Simulation summary

ZnTeO3 (Pnma) by N12 => formation energy -1.2 eV per atom [experimental value: ZnTeO3 (amorphous): formation enthalpy -689.6 kJ/mol]
YScCS (P6<sub>3</sub>mc, hexagonal), (11-20) surface plane, 5.3 Å slab by DFT (r2SCAN) => calculated lowest direct bandgap 0.588 eV
intermetallic MgNbPt<sub>2</sub> (P4/mmm, tetragonal), neutral Nb on the Mg site, supercell of 32 atoms by r2SCAN+SOC => electronic DOS in a window of about ±0.4 eV centered on the Fermi energy 0.522 states/eV per atom
zirconium titanium carbide (ZrTi<sub>5</sub>C<sub>6</sub>) (P4/mmm, tetragonal), neutral Zr vacancy defect, 48-atom supercell, elemental reference states by DFT (r2SCAN) => E<sub>form</sub> 8.9 eV
sodalite-type C4A3, Rh dopant on an Al site, 1/12 substitution by MS-B86bl (remark: doubtful: it includes the strain energy of another functional's geometry) => substitutional energy 8.2 eV
Y4AsSe3 (Pm-3m) by AM05+U+SOC => electronic DOS in a window of about ±0.4 eV centered on the Fermi energy 0.434 states/eV per atom
intermetallic Ti<sub>6</sub>NiAg<sub>3</sub>Al<sub>2</sub> (I4mm, tetragonal) by DFT (r2SCAN) => electronic DOS in a window of about ±0.4 eV centered on the Fermi energy 1.040 states/eV per atom
intermetallic Nb<sub>4</sub>V<sub>2</sub>Mo<sub>3</sub> (P-3m1, trigonal), (0001) surface plane, 16.3 Å slab by DFT (LDA) => work function Φ 3.8 eV
Ba6Pd2Zn (P-31m), (11-20) surface, 3.9 Å film by DFT (r2SCAN) => surface energy 0.4 J/m2
intermetallic Mg<sub>4</sub>Ag<sub>5</sub>Bi (P4/mmm, tetragonal), (110) surface plane, 9.5 Å slab by DFT (LDA) => electronic DOS in a window of about ±0.2 eV centered on the Fermi energy 0.323 states/eV per atom
6R-tantalum(IV) sulfide, Ti dopant on a Ta site (site 1 of 2), 1/8 substitution by rVV10 => substitutional energy -1.0 eV
GaSF (P3m1), sheet, 1 layer by HSE06+D3(BJ) (remark: doubtful: it includes the strain energy of another functional's geometry) => formation energy -1.5 eV per atom
intermetallic Ta<sub>4</sub>Al<sub>3</sub> (P6/mmm, hexagonal), W dopant on a Ta site (8-fold site), 1/16 substitution by DFT (r2SCAN) => substitutional energy 0.5 eV
magnesium zinc telluride (MgZnTe<sub>2</sub>) (Pnma, orthorhombic), (100) surface plane, 11.2 Å slab by r2SCAN+D4+SOC (remark: doubtful: it includes the strain energy of another functional's geometry) => surface energy 0.3 J/m2
intermetallic Sr<sub>2</sub>Cu<sub>3</sub>Al<sub>6</sub> (P31m, trigonal), neutral N at an interstitial site, supercell of 33 atoms by BEEF-vdW => electronic DOS in a window of about ±0.4 eV centered on the Fermi energy 0.428 states/eV per atom
tantalum selenide (Ta<sub>2</sub>Se) (P4/nmm, tetragonal), Mg dopant on a Ta site (13-fold site), 1/16 substitution by rVV10 => electronic DOS in a window of about ±0.4 eV centered on the Fermi energy 0.467 states/eV per atom
magnesium manganese oxide (Mg<sub>3</sub>MnO<sub>4</sub>) (I4/mmm, tetragonal), (100) surface plane, 4.3 Å slab by PBEsol+SOC (remark: not the ground state) => total magnetic moment per atom 0.6 μB/atom
tin germanide (SnGe<sub>5</sub>) (P-3m1, trigonal) by DFT-PBEsol => unit-cell parameter a 4.101 Å, unit-cell edge length c 20.40 Å
Sc<sub>6</sub>Sb<sub>3</sub>AsSe<sub>2</sub> (C2/m, monoclinic), neutral Sb on the Se site, 36-atom supercell, elemental reference states by PET-OMat-S (machine-learned potential) => E<sub>form</sub> 1.5 eV
intermetallic CoPt (P4/nmm, tetragonal), (001) surface plane, 14.4 Å slab by MS1 (remark: doubtful: it includes the strain energy of another functional's geometry) => surface energy 2.1 J/m2
intermetallic Ti<sub>2</sub>CoCu (Fm-3m, cubic), (110) surface plane, 4.2 Å slab by EAM (force field) => surface energy 1.7 J/m2
Sc<sub>2</sub>CS (P6<sub>3</sub>/mmc, hexagonal), (11-20) surface plane, 6.8 Å slab by DFT-PBEsol => VBM depth below vacuum 4.0 eV
InGaSSe<sub>2</sub> (R3m, rhombohedral) by HSEsol => calculated bandgap energy 1.3 eV
In3Al2Sb5 (Imm2), (100) surface, 4.5 Å film by hybrid DFT (HSE06) => calculated lowest direct bandgap 1.899 eV
scandium indium nitride (Sc<sub>5</sub>In<sub>3</sub>N<sub>8</sub>) (Pmmm, orthorhombic), neutral In vacancy defect (site 3 of 3), 32-atom supercell, elemental reference states by r2SCAN+D3(BJ) => E<sub>form</sub> 5.2 eV
LaCoAs2 (P4/nmm) by DFT-PBEsol => lowest zone-center optical phonon frequency (negative if imaginary) 62.06 cm⁻¹
intermetallic TaRuCo<sub>2</sub> (I4/mmm, tetragonal), (100) surface plane, 5.5 Å slab by DFT (LDA) => electronic DOS in a window of about ±0.2 eV centered on the Fermi energy 1.486 states/eV per atom
BrN₃Pb (#62), (010) surface plane, 8.4 Å film by r2SCAN+rVV10 => electron affinity (EA) 3.2 eV
intermetallic Sc<sub>5</sub>In<sub>2</sub>Al (I4/mmm, tetragonal), neutral Sc vacancy defect (next to 2 Al, 4 In and 6 Sc), 32-atom supercell, elemental reference states by hybrid DFT (HSE06) (remark: doubtful: it includes the strain energy of another functional's geometry) => E<sub>form</sub> 1.3 eV
2H delafossite silver aluminum oxide, Pd dopant on an Al site, 1/8 substitution by DD-RSH-CAM (remark: doubtful) => calculated width of the largest electronic gap close to E<sub>F</sub> 2.072 eV, calculated ε(lowest unoccupied) − ε(highest occupied) 2.072 eV [experimental value: undoped AgAlO2 (β, cristobalite type): band gap 2.95 eV]
Ge<sub>2</sub>Mg<sub>2</sub>S<sub>3</sub>Te (Cm, monoclinic) by DFT-PBEsol => atomic volume 21 Å^3/atom
PdAg2GaF6 (P-1), (110) surface, 12.9 Å film by SevenNet-l3i5 (machine-learned potential) (remark: doubtful: the cells may differ in a second way, such as a distortion that only some of them made, so their differences needn't come from the stated change) => surface energy 0.3 J/m2